Computed values

(101)-oriented MgSc$_3$Au$_2$ surface in P4/mmm, slab thickness = 13.0 Å by HSE06 -> work function Φ 3.65 eV
NiBiSe in P213, neutral Se-on-Bi antisite, 24-atom cell, from the pure elements by PBEsol -> energy of formation 0.18 eV
Sc$_4$CSb$_2$ in I4/mmm by r²SCAN+D3(BJ)-ATM -> D(E) averaged from about 0.4 eV below to about 0.4 eV above E$_F$ 0.728 states/eV per atom
HfTiInAl in I4/mmm by HISS -> D(E) averaged from about 0.4 eV below to about 0.4 eV above E$_F$ 0.413 states/eV per atom, Hill shear modulus 78.12 GPa, polycrystalline Young's modulus (Hill) 190.7 GPa, highest Γ-point phonon frequency of the simulation cell 334.1 cm-1, Poisson's ratio (Hill) 0.221, v$_L$ (polycrystal) 5.173 km/s
Sr$_2$Zn$_4$AlSn$_3$ in C222 by vdW-DF -> D(E) averaged from about 0.4 eV below to about 0.4 eV above E$_F$ 0.249 states/eV per atom
SiO$_2$ in Ibam by PBEsol -> calculated largest energy gap near the Fermi level 5.576 eV, calculated E$_{gap}$ (HOMO-LUMO) 5.576 eV; vs expt.: SiO2 (quartz, P3121): band gap = 9.0 eV (approximate)
(10$\bar{1}$1)-oriented Pt$_3$Ag$_2$ surface in R$\bar{3}$m, slab thickness = 9.6 Å by TM -> calculated band gap E$_g$ 0.00 eV
MgMoFe$_4$ in F$\bar{4}$3m, neutral vacancy on the magnesium sublattice (VMg), supercell of 24 atoms by PBEsol+DMFT -> largest screened d-shell local moment in the paramagnetic phase 1.248 μ_B, largest instantaneous d-shell magnetic moment 2.136 μ_B
α-V$_2$O$_5$, magnesium substitutional on vanadium ($\mathrm{Mg_{V}}$), dopant: Mg, 12.5% by HSE06 (remark: doubtful: the cell's symmetry or starting geometry may have kept it from a lower structure) -> calculated largest energy gap near the Fermi level 1.135 eV, calculated E$_{gap}$ (HOMO-LUMO) 0.699 eV, total spin moment m$_s$ of the cell 1 μ_B, maximum spin magnetic moment on a single atom 1.272 μ_B; vs expt.: undoped V2O5 (Pmmn): band gap = 2.2 eV (indirect)
CuAl$_7$ in Fm$\bar{3}$m, neutral antisite copper on the aluminum sublattice (CuAl) (next to 10 Al and 2 Cu), in the aluminum-rich limit, using a cell of 64 atoms by SG4 (remark: doubtful: it includes the strain energy of another functional's geometry) -> energy of formation 0.02 eV
La$_2$Au$_3$Al$_4$Si$_2$ in Cmmm, neutral boron interstitial defect ($\mathrm{B_{i}}$), supercell of 33 atoms by r2SCAN -> D(E) averaged from about 0.4 eV below to about 0.4 eV above E$_F$ 0.310 states/eV per atom
BaCuGa$_3$ in I4mm, neutral hydrogen interstitial defect ($\mathrm{H_{i}}$), pure-element reservoirs, 25-atom supercell by LDA (remark: doubtful: it includes the strain energy of another functional's geometry) -> energy of formation -0.55 eV
ZnTiO$_3$ in Cmc2$_1$ by PBEsol (remark: doubtful) -> directionally averaged hole effective mass (harmonic mean) 1.738 m_e
CsUZrTe5 in Pmma by PBEsol -> D(E) averaged from about 0.4 eV below to about 0.4 eV above E$_F$ 0.904 states/eV per atom, spin polarisation near the Fermi level 68.79 %, maximum spin magnetic moment on a single atom 1.813 μ_B
(100)-oriented BiAlO$_3$ surface in Pnma, slab thickness = 5.4 Å by HSE06 -> calculated lowest direct bandgap 4.315 eV
Ni$_2$B in Pnma, neutral boron self-interstitial ($\mathrm{B_{i}}$), in the nickel-rich limit, using a cell of 24 atoms by PBEsol -> energy of formation 1.74 eV
WMoGeSi3 in Cmcm, (010) surface, 7.9 Å film by GAM (remark: doubtful: it includes the strain energy of another functional's geometry) -> E$_{surf}$ 2.92 J m⁻²
Zr2BN in Cmcm, (001) surface, 6.4 Å film by PBEsol -> work function Φ 3.38 eV
InGa$_7$PSb$_7$ in Cm, neutral vacancy on the antimony sublattice (VSb) (site 3 of 7), pure-element reservoirs, 32-atom supercell by PBEsol (remark: doubtful: it relaxed to a cell whose proportions differ from the given one's by over 8%) -> energy of formation 2.44 eV
Mo$_2$STe$_3$ in P3m1, neutral vacancy on the tellurium sublattice (VTe) (site 3 of 3), supercell of 24 atoms by GW (G0W0@r²SCAN) -> calculated largest energy gap near the Fermi level 0.517 eV, calculated E$_{gap}$ (HOMO-LUMO) 0.517 eV
Ni2AuInSb in P3m1, Sn substituting for Sb, 1 in 6 by PBEsol+DMFT -> largest screened d-shell local moment in the paramagnetic phase 0.082 μ_B, largest instantaneous d-shell magnetic moment 0.969 μ_B
BeTe in F-43m by SevenNet-l3i5+D3(BJ) (machine-learned potential) -> atomic volume 21.7 Å³ per atom
Sr$_3$CaHf$_4$Sb$_8$ in R$\bar{3}$m by r2SCAN -> E$_{form}$ -0.91 eV per atom
Ti$_2$GaC in R3m, nitrogen substitutional on carbon (NC), 1-in-7 replacement by PBEsol -> D(E) averaged from about 0.4 eV below to about 0.4 eV above E$_F$ 0.406 states/eV per atom
Rh$_5$Pt$_7$ in C2/m, aluminum substitutional on platinum (AlPt) (next to 6 Pt and 6 Rh), 1-in-21 replacement by PBEsol -> substitution energy E$_{sub}$ -2.52 eV
(001)-oriented Y$_2$GeSb surface in Cmcm, slab thickness = 4.1 Å by SG4 (remark: doubtful: it includes the strain energy of another functional's geometry) -> E$_{surf}$ 1.09 J m⁻²
Cd3Zn2S2Te3 in R3m, (11-20) surface, 8.5 Å film by r2SCAN -> calculated band gap E$_g$ 1.96 eV
(110)-oriented Hf$_2$Au$_3$ surface in P4/nmm, slab thickness = 9.9 Å by PBEsol -> E$_{surf}$ 1.53 J m⁻²
YGeBi in Cmcm by r2SCAN -> D(E) averaged from about 0.2 eV below to about 0.2 eV above E$_F$ 0.336 states/eV per atom
hcp Ni by PBEsol -> cell parameter a 2.445 Å, lattice constant c 4.021 Å; vs expt.: a = 2.495, c = 4.048 Å (hcp, 298 K)
InAl$_3$B$_4$As$_8$ in Cm, neutral antisite aluminum on the arsenic sublattice (AlAs) (site 1 of 8), supercell of 48 atoms by LDA -> D(E) averaged from about 0.4 eV below to about 0.4 eV above E$_F$ 0.093 states/eV per atom
M'-LuTaO4 in P2/c, Te substituting for Lu, 1 in 4 by DD-r²SCANH -> calculated largest energy gap near the Fermi level 3.597 eV, total spin moment m$_s$ of the cell 1 μ_B, maximum spin magnetic moment on a single atom 0.464 μ_B